Simulation summary

hybrid DFT (HSE06) gives the Al(Si)-In(Si) complex in diamond cubic silicon (charge -1, spin 1/2, about C3v symmetry, nucleus: Al with 3 Si at 2.39 to 2.40 Å and 1 In at 2.71 Å, part of the defect and with the most spin) (remark: the isotropic part lacks core polarization) a ²⁷Al principal hyperfine constant A_ii (smallest in magnitude) of 8.70 MHz, a ²⁷Al principal hyperfine constant A_ii (middle in magnitude) of 8.71 MHz and a principal ²⁷Al hyperfine coupling of largest magnitude of 104 MHz. r2SCAN+rVV10 gives the tetragonal (P42/nmc) phase of HfO2 doped with Nd on 12.5% of cation sites, with 3.12% of the O sites vacant for charge compensation (zero stress, one Hf28Nd4O62 special quasirandom structure (SQS)) (remark: the tetragonal cell is distorted, and is tetragonal only on average) a V per cation of 33.84 Å³. DFT (r2SCAN) gives a Ti(Ga) center in InGaZnO4 (IGZO) (space group P2/m) (Ga and Zn ordered in rows, charge +1, atom: O with 1 Ti at 1.81 Å and 2 Zn at 2.00 Å, 1.8 Å from the defect) a ground-state q_Bader(O) of -1.22 e and an O Bader charge variation ΔQ with respect to the perfect lattice of 0.08 e. rev-vdW-DF2 gives the reaction Ti(CH3CH(CH3)O)4* → Ti(CH3CH(CH3)O)3* + CH3CH(CH3)O* on Si-terminated C54-TiSi2(111) a transition-state Ti–O bond length for the bond being broken of 2.96 Å, a magnitude of the TS imaginary frequency with the slab atoms held fixed of 43 cm^-1, a net QTAIM charge on the adsorbate in the transition state of -0.73 e and a ΔZPE‡ (forward) of -0.02 eV. DD-r2SCAN predicts that a Re(Si) center in α-quartz silica (space group P3221) (lowest-energy configuration for each charge state) (remark: not checked against measurements) has an E(1+/2+) - E_VBM of 2.72 eV, a pressure coefficient of ε(+2/+1) − E_V of 42 meV/GPa and a pressure coefficient of E_C − ε(+2/+1) of 87 meV/GPa. LAK on r2SCAN geometries gives an O atom (of a hydroxyl; neighbours Zn at 2.12 Å (which has 4 O), In at 2.20 Å (5 O), In at 2.27 Å (4 O); H at 0.985 Å; 0.99 Å from the defect) at interstitial H (charge -1; as a hydroxyl; nearest metals In at 2.5 Å, Zn at 2.7 Å, In at 2.7 Å, In at 2.8 Å and Zn at 3.1 Å) in amorphous In-Ga-Zn-O (In:Ga:Zn = 3:1:1) (remark: such values missed their lab check; a learned potential made the glass; it may ionize in a larger cell; metals trap two of the electrons, and in HSE06 such forms are almost never as stable as charge +1) a NQCC C_Q for ¹⁷O of -5.73 MHz and an asymmetry parameter η of the electric field gradient tensor of 0.24. DFT (r2SCAN) predicts that oxygen vacancy near the a-ZrO2/a-SiO2 interface (1.5 Å into the amorphous SiO2 from interface 1, total charge +1, reaction: H in the O vacancy → the vacancy + H on a nearby anion) (remark: one path at one site in one model; may include a change elsewhere in the stack; only H's modes are counted; not checked against measurements) has a zero-point energy correction to the forward activation energy, with hydrogen of -0.075 eV, a zero-point energy contribution to the forward reaction barrier for deuterium of -0.053 eV, a zero-point correction to the reverse barrier with hydrogen of -0.145 eV, a ZPE(transition state) − ZPE(final state) for deuterium of -0.103 eV, a ZPE correction to the reaction energy (H) of 0.070 eV and a ZPE correction to the reaction energy (D) of 0.049 eV. B2GP-PLYP-D3(BJ)//ωB97X-D3(BJ) predicts that the gas-phase dissociation [InBr3]2 → InBr3 + InBr3 (remark: not checked against measurements) has an energy required to break the bond at T = 0 K of 1.34 eV.